DFT results

formula  case  method  remark  result
monoclinic-phase (001) HfO<sub>2</sub> on top of a-SiO<sub>2</sub>  O atom (bonded to 1 Si at 1.61 Å and 1 Hf at 2.00 Å with an angle of 130°; 4.9 Å from the defect's centre; 0.8 Å into the amorphous SiO2 from the interface) at an O vacancy with added 2 H (charge +2; 0.1 Å into the monoclinic HfO2 from the interface) in a stack  PBEsol ΔSCF on HSE06 geometries  atoms' shifts narrowly missed their lab check; one small model of the interface  core-level O 1s binding-energy shift (relative to the same atom without the defect) 0.44 eV; initial-state part of the O 1s shift (relative to the same atom without the defect) 0.53 eV; final-state (screening) part of the O 1s shift (relative to the same atom without the defect) -0.09 eV
amorphous multicomponent oxide with In, Ga and Zn cations in a mole ratio of 4:1:1  O atom (neighbours In at 2.11 Å (which has 5 O), In at 2.21 Å (6 O), In at 2.36 Å (6 O), In at 2.45 Å (4 O); 3.62 Å from the defect) at an O vacancy holding one H (charge -1; as H on metal; the missing O was bonded to 1 In and 2 Ga; nearest metals Ga at 1.6 Å, In at 1.7 Å, Ga at 2.1 Å, In at 3.5 Å and In at 3.6 Å)  r²SCAN ΔSCF  not checked against measurements; a learned potential made the glass; it may ionize in a larger cell; metals trap two of the electrons, and in HSE06 such forms are almost never as stable as charge +1; without the cell's charged background, about 0.2 eV higher per unit of positive charge  core-level O 1s binding-energy shift (relative to its element's mean in the defect-free film) -0.44 eV
amorphous SiO<sub>2</sub> with an orthorhombic Hf<sub>0.5</sub>Zr<sub>0.5</sub>O<sub>2</sub>(100) overlayer  O atom (bonded to 1 Si at 1.64 Å, 1 Hf at 2.16 Å and 1 Zr at 2.20 Å; 3.1 Å from the defect's centre; 0.1 Å into the orthorhombic Hf0.5Zr0.5O2 from the interface) at an O vacancy with added 2 H (charge +2; at the interface) in a stack  r²SCAN ΔSCF on HSE06 geometries  atoms' shifts narrowly missed their lab check; one small model of the interface; the alloy is an ordered stand-in  core-level O 1s binding-energy shift (relative to the mean line inside the orthorhombic Hf0.5Zr0.5O2 without the defect) 1.19 eV
ZnO  Li substituting for Zn next to an interstitial Li atom (Li<sub>Zn</sub>–Li<sub>i</sub>), charge 0, atom: O with 2 Li at 1.95 to 1.96 Å and 3 Zn at 1.97 to 2.00 Å, 1.9 Å from the defect  HSE06 ΔSCF on r²SCAN geometries  such values missed their lab check  core-level O 1s binding-energy shift (relative to the perfect crystal) -0.15 eV
bare Cu(111) surface  O atom (in C6H5CoO; bonded to C) of the adsorbed product of the step CoCp(CO)2 → Co(C5H5)(CO)* + CO*, adsorbed at an areal density of 1.14/nm²  RPBE ΔSCF on r²SCAN+rVV10 geometries  not checked against measurements; not fully relaxed in its magnetic state; the product may have lower forms  core-level O 1s binding-energy shift (relative to O bonded to C in gaseous CoCp(CO)2, after adding the adsorbate-free surface's work function) -2.72 eV
Al<sub>2</sub>O<sub>3</sub>-covered Ge(001)  O atom (bonded to 1 Al at 1.88 Å and 2 Ge at 1.91 to 1.92 Å; 4.2 Å from the defect's centre; 0.6 Å into the amorphous Al2O3 from the interface) at a Ge dangling bond (backed by three Ge) with N in place of the Ge (charge -1; spin moment 1 μB; 1.2 Å into the Ge from the interface) in a stack  HSE06 ΔSCF  atoms' shifts narrowly missed their lab check; one small model of the interface; the mean of any spin-split line  core-level O 1s binding-energy shift (relative to the same atom without the defect) -0.31 eV
a-InGaZnO<sub>4</sub> functionalized with OH at 6.9 groups/nm²  O atom (in C5H14NOSn; bonded to H and Sn; donating an H bond to O) of the adsorbed product of the step O-Sn(iPr)(NMe2)2* + H2O → O-Sn(iPr)(NMe2)(OH)* + HNMe2 (earlier: Sn(iPr)(NMe2)3 binds at O-H and loses NMe2 as HNMe2), adsorbed at an areal density of 0.86/nm²  HSE06 ΔSCF on r²SCAN+rVV10 geometries  not checked against measurements; one small patch, and a learned potential made the glass; the surface is metastable, as it has a lower form; the product may have lower forms  core-level O 1s binding-energy shift (relative to O bonded to 2 H in gaseous H2O) -4.32 eV
amorphous Al<sub>2</sub>O<sub>3</sub> film on bixbyite-phase In<sub>2</sub>O<sub>3</sub>(001)  O atom (bonded to 2 Al at 1.85 to 2.01 Å and 2 In at 2.24 to 2.37 Å; 1.9 Å from the defect's centre; 0.4 Å into the amorphous Al2O3 from the interface) at an O vacancy (charge +2; 0.1 Å into the amorphous Al2O3 from the interface) in a stack  HSE06 ΔSCF  atoms' shifts narrowly missed their lab check; one small model of the interface; includes a wider rearrangement of the stack  core-level O 1s binding-energy shift (relative to the same atom without the defect) 1.99 eV